Calculations on SrAgSCl in P4/nmm (+1.2% uniaxial strain along [001]) with DFT (PBEsol) (remark: doubtful) yield a static dielectric constant ε_0 of 29.

With DFT (PBEsol), we obtain for orthorhombic Li1 Na1 Te1 in Pnma a static dielectric constant ε_0 of 11.

Calculations on trigonal Ba3 S2 Se1 in P-3m1 with DFT (PBEsol) yield a static dielectric constant ε_0 of 14.

With DFT (PBEsol), we obtain for monoclinic Au1 S2 Y1 in P2/m (remark: doubtful) a static dielectric constant ε_0 of 20.

With DFT (PBEsol), we obtain for cubic Mg6 O8 Ti1 in Fm-3m a static dielectric constant ε_0 of 12.

Calculations on monoclinic Ge2 Mg1 O6 Zn1 in C2/c with DFT (PBEsol) yield a static dielectric constant ε_0 of 10.

Calculations on orthorhombic Al1 B1 Ga1 P3 in Imm2 with PBEsol+D3(BJ)-ATM (remark: doubtful) yield a static dielectric constant ε_0 of 12.

Calculations on BeCdSe2 in Cm (at 1 GPa) with DFT (PBEsol) yield a static dielectric constant ε_0 of 10.

With DFT (PBEsol), we obtain for tetragonal Ba3 Cu2 O5 S2 Sc2 in I4/mmm (uniaxial [001] strain of -2.25%, laterally clamped) a static dielectric constant ε_0 of 22.

Calculations on monoclinic Be1 Br1 Cl2 Cs1 in Cc with DFT (r2SCAN) yield a static dielectric constant ε_0 of 5.

With r2SCAN+D3(BJ)-ATM, we obtain for orthorhombic Po2 Rb3 Se2 Ta1 in Fmm2 a static dielectric constant ε_0 of 7.

With DFT (PBEsol), we obtain for orthorhombic Bi3 O4 Se2 Y1 in Amm2 ((001)-plane biaxial strain: +1%) a static dielectric constant ε_0 of 94.